Computed values

L12 FePt3, +1.6% biaxial strain in the (001) plane
functional: PBEsol+DMFT
remark: not the ground state
largest lasting moment of a d shell in the paramagnet: 2.885 μB
largest instantaneous moment of a d shell: 3.029 μB